According to r²SCAN with semicore states, an In atom (bonded to 6 O at 2.10 to 2.31 Å) in amorphous InGaZnO<sub>4</sub> cooled from the melt at 3 K/ps (quenched structure 8, no defects) (remark: such values missed their lab check, which had only other elements; a learned potential made the glass) has a quadrupole coupling C_Q of ¹¹⁵In of -292 MHz.